DFT results

1. Ag3NbSe4 (P-43m, cubic): SCAN (remark: doubtful: it includes the strain energy of another functional's geometry) formation energy per atom -0.45 eV atom⁻¹
2. Br4LiNa3 (Pm-3m, cubic): LDA hole effective mass (harmonic mean over directions) 0.840 m0, isotropic shear modulus μ (Hill approximation) 15.36 GPa, Young's modulus (Voigt–Reuss–Hill average) 38.92 GPa, maximum zone-centre phonon frequency ω_max of the modelled cell 188.1 1/cm, ν (Hill average) 0.267, isotropic aggregate V_P 3.689 km/s
3. LaNaSeTe (R-3m, rhombohedral): GGA-PBEsol lowest zone-centre optic mode frequency (negative when imaginary) 46.13 1/cm
4. Cd4S4TeZn (I-4m2, tetragonal): HSE calculated band gap 1.29 eV
5. CIr (P6_3/mmc, hexagonal), at the lattice parameters of IrB: GGA-PBEsol (remark: doubtful) average v_F 3.315 10⁵ m/s
6. Mg3MoO6 (R3, rhombohedral): GGA-PBEsol static ε_r 18.3
7. Cu2InGaSe4 (I-42m): HSE calculated band gap 0.85 eV
8. Ba2I2O2Zn (C2/m, monoclinic): DD-PBE0 calculated lowest direct bandgap 5.310 eV
9. Cd4MgS2Se3 (Imm2, orthorhombic), (001)-plane biaxial strain: +3%, cell clamped out of plane: r²SCAN lowest zone-centre optic mode frequency (negative when imaginary) 39.38 1/cm, orientationally averaged electronic relative permittivity ε_r,∞ 5.694, orientationally averaged refractive index in the long-wavelength limit 2.386
10. AlCuMg (Cmcm, orthorhombic): r²SCAN atomic volume 16.2 Å³/atom
11. AuGaI4 (I-4, tetragonal), at the lattice parameters of AgGaI4: M06-SX calculated lowest direct bandgap 3.167 eV
12. blue gold (AuIn2): rSCAN density of states within about 0.4 eV of the Fermi energy 0.321 states/eV per atom
13. Al3As4GaIn2Sb2 (Cm, monoclinic): LDA atomic volume 25.9 Å³/atom
14. Ca2SnTe3 (Immm): PET-OMAD-S (machine-learned potential) isotropic shear modulus μ (Hill approximation) 24.59 GPa, Young's modulus (Voigt–Reuss–Hill average) 61.00 GPa, ν (Hill average) 0.240, isotropic aggregate V_P 3.743 km/s, polycrystalline transverse sound velocity 2.189 km/s, Debye temperature (elastic) 229.2 K
15. Hf2Lu2O7 (C2/m, monoclinic): MACE-MPA-0 (machine-learned potential) lowest zone-centre optic mode frequency (negative when imaginary) 67.35 1/cm
16. Ag2AlF5 (Immm, orthorhombic): r²SCAN formation energy per atom -2.55 eV atom⁻¹